Pb3ZrTi2O9 (Pmm2), N substituting for O (site 2 of 6), 11.1% N; PW91; calculated widest gap near the Fermi level: 1.552 eV; calculated gap between filled and empty levels: 0.000 eV
AuAsO4 (C2/c); PBE (remark: doubtful); energy of formation: -0.7 eV per atom